According to GGA-PBE, CuPt-ordered InGaSb2 (R3m) has a ΔEf of -0.1 eV atom⁻¹.

At the GGA-PBEsol level, Pb6S2Se3Te (P2) shows a ΔEf of -0.5 eV atom⁻¹.

According to PET-MAD-S 1.6 (machine-learned potential), a two-dimensional structure of NbS4W has a ΔEf of -1.1 eV atom⁻¹.

According to MACE-MPA-0 (machine-learned potential), O8SbSi2Ta (I-4m2) has a ΔEf of -2.5 eV atom⁻¹.

According to MACE-MPA-0 (machine-learned potential), LuNbO2Se2 (P-4m2) has a ΔEf of -1.5 eV atom⁻¹.

According to SevenNet-0 (machine-learned potential), ordered CoSi0.5Ge0.5 (Pmc21) has a ΔEf of -0.4 eV atom⁻¹.

According to GGA-PBE, ordered Hg0.5Zn0.5Se0.25Te0.75 (R3m) has a ΔEf of -0.3 eV atom⁻¹.

According to GGA-PBEsol, ordered InP0.6As0.4 (I-4m2) has a ΔEf of -0.2 eV atom⁻¹.